{"compound": "tetragonal TaTiCN", "space_group": "P4/mmm", "system": "zirconium at the titanium position, 1 in 8", "method": "PBEsol", "remark": "doubtful: it includes the strain energy of another functional's geometry", "substitution energy E_sub [eV]": 0.4}